Crystal & Functional & Remark & Gibbs adsorption energy within the harmonic approximation at 200 °C and 10 Pa [eV] & Gibbs adsorption energy within the harmonic approximation at 300 °C and 10 Pa [eV] & Gibbs adsorption energy within the harmonic approximation at 400 °C and 10 Pa [eV] \\
\hline
NH$_{3}$ adsorbate on Mo(321) & RPBE//rev-vdW-DF2 & the same calculation in rev-vdW-DF2 missed its lab check on binding energies & 0.34 & 0.55 & 0.76 \\
MoOBr$_{3}$ surface species on tetragonal MoSi$_{2}$(110) with Mo and Si in the outermost layer & rev-vdW-DF2 & this method missed its lab check on binding energies & -3.41 & -3.10 & -2.79 \\